Crystal; Case; Method; Bond length N-F (at the defect) [Å]; Net spin moment [μB]
low quartz (silicon dioxide); nitrogen-fluorine pair (N_O–F_i), C1 geometry, q = 0; DFT (r2SCAN); 1.439; 0